We ran PW6B95-D3(BJ)//ωB97X-D3(BJ) on the reactant complex of the gas-phase reaction Hf(CH3O)3Cp + SiH(OSiH3)3 → Hf(Si(OSiH3)3)(CH3O)3 + CpH (singlet; second reactant: a molecular model of a hydride; surface modeled: silica) (remark: not checked against measurements) and found that its enthalpy at 298 K with respect to the infinitely separated reactants is -57.7 kJ/mol.
We ran PBEsol + Landauer transport on B at the Σ11 (113)[1-10] symmetric tilt grain boundary in bcc W (interstitial, 3.0 solute atoms per nm²) (remark: the same calculation in r2SCAN missed its lab check on pure metals' clean boundaries; the functionals differ widely on the added resistance; may not be converged) and found that its RA_doped − RA_clean is 0.050 fΩ m², its resistance–area product (RA) is 1.30 fΩ m², its average probability of electron reflection is 54.9 % and its area-normalized Landauer conductance is 0.4238 ×10¹⁵ S/m².